| compound | symmetry | system | method | remark | surface energy σ [J m⁻²] |
|---|---|---|---|---|---|
| Ta4GeSi | P4/mcc, no. 124 | (101) facet, 5.9 Å thick layer | HSE06 | doubtful: it includes the strain energy of another functional's geometry | 2.63 |
| Ti4InSnC2 | P-6m2, no. 187 | (11-20) facet, 7.8 Å thick layer | PET-MAD-S 1.6 (machine-learned potential) | - | 2.25 |
| LaPd4In2 | I4/mmm, no. 139 | (101) facet, 13.1 Å thick layer | HSE06 | doubtful: it includes the strain energy of another functional's geometry | 1.05 |
| Mg3Y3PtPd2 | P-62m, no. 189 | (10-10) facet, 12.6 Å thick layer | HSE06 | doubtful: it includes the strain energy of another functional's geometry | 1.17 |
| Pd3AuBi2Sb6 | R-3, no. 148 | (0001) facet, 3.7 Å thick layer | r²SCAN+SOC | doubtful: it includes the strain energy of another functional's geometry | 0.45 |
| Ti6Ni2N | C2/m | (100) surface, 10.1 Å film | LDA | doubtful: it includes the strain energy of another functional's geometry | 2.77 |
| SrIr4In6 | I-42m, no. 121 | (001) facet, 5.0 Å thick layer | PET-OMat-S (machine-learned potential) | - | 1.13 |
| IrCoGa2 | P4/mmm | (110) surface, 4.2 Å film | r2SCAN | - | 1.48 |
| Ga2Al3As3Sb2 | Imm2, no. 44 | (100) facet, 6.2 Å thick layer | r2SCAN | - | 0.74 |
| LaYAgAl | F-43m, no. 216 | (110) facet, 5.2 Å thick layer | r2SCAN | - | 0.95 |
| MgGa2GeN4 | I-42m, no. 121 | (100) facet, 11.4 Å thick layer | PBEsol+D3 | doubtful: it includes the strain energy of another functional's geometry | 3.49 |
| GaAlTe3 | Cc | (010) surface, 6.3 Å film | PBEsol | - | 0.37 |
| tysonite-type bismuth trifluoride | - | (0001) facet, 3.6 Å thick layer | r²SCAN+SOC | - | 0.39 |
| LuPb2 | I4/mmm, no. 139 | (100) facet, 5.8 Å thick layer | vdW-DF2 | doubtful: it includes the strain energy of another functional's geometry | 0.64 |
| LaYAuZn | P4mm, no. 99 | (110) facet, 5.1 Å thick layer | HSE06 | doubtful: it includes the strain energy of another functional's geometry | 0.97 |
| ScCo4Sb2 | P42/mnm, no. 136 | (100) facet, 7.3 Å thick layer | BEEF-vdW | doubtful: it includes the strain energy of another functional's geometry | 1.17 |